At the PBE level, MoNbN2 in P321 shows an average volume per atom of 11.3 Å³/atom.

At the LDA level, Ru₂CoNiAl₄ in Cmmm, orthorhombic (ε_biax = -3% in the (001) plane) shows a density of states within about 0.2 eV of the Fermi energy of 0.515 states/eV per atom.